Simulation summary

[r2SCAN] Mn at the Σ5 (310)[001] symmetric tilt grain boundary in fcc Cu, substituting for Cu, 1.24 solute atoms per nm²: shortest Mn–Cu interatomic distance = 2.64 Å, q_Bader(Mn solute) = 0.84 e, grain boundary expansion relative to the clean boundary, measured along the boundary normal = 0.03 Å, Mn solute magnetic moment = 4.18 μ_B